Al5AuSi4 (Cmcm) by r2SCAN → density 3.95 g/cm³, energy above competing phases 176 meV/atom, cohesive energy 3.97 eV/atom, states at Fermi level 0.32 per eV per atom
bismuth(III) selenide (Fddd) by r2SCAN+D4 → density 7.02 g/cm³, energy above competing phases 23 meV/atom [measured: Bi2Se3 (tetradymite, R-3m): density = 7.51 g/cm³]
FeV (Fd-3m) by OFR2 → density 7.55 g/cm³, states at Fermi level 0.45 per eV per atom
Al8Ga7ZnSc16 (Fm-3m) by r2SCAN → density 4.08 g/cm³, energy above competing phases 55 meV/atom, cohesive energy 4.10 eV/atom, states at Fermi level 0.40 per eV per atom